First-principles data

Formula & Space group & System & Functional & Remark & Result \\
\hline
NbIr3 & Pm-3m & at 2 GPa & PBEsol & - & DOS within ~0.2 eV of EF 0.390 states/eV per atom; ⟨vF⟩ 6.113 10⁵ m/s \\
MnIrPtAl & F-43m, #216 & - & PBEsol & - & DOS within ~0.2 eV of EF 0.553 states/eV per atom; ⟨vF⟩ 3.952 10⁵ m/s; spin polarization near the Fermi level -30.06 %; maximum atom-resolved spin moment 3.677 Bohr magnetons \\
Ba2Li3Ge & R-3m, #166 & - & SCAN+rVV10 & doubtful: it relaxed to a cell whose proportions differ from the given one's by over 8% & mean atomic volume 28.7 Å3/atom \\
Na5PS & P4/mmm & - & PET-OMat-S (machine-learned potential) & - & bulk elastic modulus 27 GPa \\
Ba2Cd3Ag & R-3m, #166 & at the lattice parameters of Ba2Mg3Ag & rVV10 & - & calculated band gap Eg 0.00 eV \\
AgCu2AsSe4 & Pmn21, #31 & - & MACE-MPA-0 (machine-learned potential) & - & bulk elastic modulus 49 GPa \\
B4N2PAs & P3m1, #156 & - & GFN1-xTB (tight binding) & without LO-TO splitting & maximum zone-center phonon frequency (no LO-TO splitting) 966 cm^-1 \\
NaTl2GaF6 & P-3m1, #164 & - & PET-MAD-S 1.6 (machine-learned potential) & - & mean atomic volume 17.7 Å3/atom \\
MgBeZn2S4 & R3m, #160 & - & LDA+U & - & conduction-band effective mass 0.42 m_0 \\
NaZn2GaO4 & I-42m & - & WC & - & bulk elastic modulus 104 GPa \\
InAgAs2 & P2/m, #10 & - & BEEF-vdW & doubtful & ⟨vF⟩ 6.504 10⁵ m/s \\
TiMo2TaSi4 & Pmm2, #25 & uniaxially strained by -3% along [010] & PBEsol & - & DOS within ~0.2 eV of EF 0.510 states/eV per atom; ΔE vs. the undeformed cell 9.471 meV per atom; stress along the uniaxial loading direction (positive for tension) -5.634 GPa \\
BeS & P-3m1 & -3% biaxial strain in the (0001) plane & HSE06+D3 & - & mean atomic volume 14.9 Å3/atom \\
Ba2Sr2AsSbI2 & P2/m & - & HSE06 & without LO-TO splitting & maximum zone-center phonon frequency (no LO-TO splitting) 140 cm^-1 \\
AlSiCN & P3m1, #156 & under 4 GPa & evGW0@r2SCAN & - & calculated direct band gap 6.197 eV \\
HfRuI6 & P-31m, #162 & - & rVV10 & - & mean atomic volume 35.7 Å3/atom \\